compound; space group; theory; result
Mg₂PdCuGe₂; Ibam, #72; r²SCAN; "quadrupole coupling size (Pd) 40.2 MHz; highest NQR line (Pd) 11.9 MHz; field gradient Vzz (Cu) -1.52 ×10²¹ V/m²; field gradient's asymmetry (Cu) 0.15; quadrupole coupling size (Cu) 8.08 MHz; highest NQR line (Cu) 4.06 MHz"
BaMgAgBi₂; I-4m2, #119; r2SCAN+rVV10; "quadrupole coupling size (Mg) 1.02 MHz; highest NQR line (Mg) 0.305 MHz; field gradient Vzz (Ag) 0.23 ×10²¹ V/m²; field gradient's asymmetry (Ag) 0.00; field gradient Vzz (Bi) 41.2 ×10²¹ V/m²; field gradient's asymmetry (Bi) 0.64"
BaLa2Ga6; P6/mmm; r²SCAN; "quadrupole coupling size (La) 11.4 MHz; highest NQR line (La) 2.45 MHz; field gradient Vzz (Ga) -1.16 ×10²¹ V/m²; field gradient's asymmetry (Ga) 0.91; quadrupole coupling size (Ga) 4.79 MHz; highest NQR line (Ga) 2.70 MHz"
C₂H₃CuN₄S; P2₁/c, #14; r2SCAN+rVV10; "quadrupole coupling size (S) 35.8 MHz; highest NQR line (S) 19.7 MHz"
La₂Pd₆B; R-3m, #166; r²SCAN; "quadrupole coupling size (Pd) 172 MHz; highest NQR line (Pd) 48.5 MHz; field gradient Vzz (B) -0.55 ×10²¹ V/m²; field gradient's asymmetry (B) 0.00; quadrupole coupling size (B) 0.542 MHz; highest NQR line (B) 0.271 MHz"
Zr₂Be₂Tl; Cmmm, #65; r²SCAN; "quadrupole coupling size (Be) 0.348 MHz; highest NQR line (Be) 0.174 MHz; field gradient Vzz (Tl) -27.5 ×10²¹ V/m²; field gradient's asymmetry (Tl) 0.50"
BiScSe2; R-3m; r2SCAN+rVV10; "quadrupole coupling size (Sc) 5.41 MHz; highest NQR line (Sc) 1.16 MHz; field gradient Vzz (Se) 13.9 ×10²¹ V/m²; field gradient's asymmetry (Se) 0.00"
Y₅GeS₄; I4/m, #87; r²SCAN; "quadrupole coupling size (S) 0.948 MHz; highest NQR line (S) 0.536 MHz"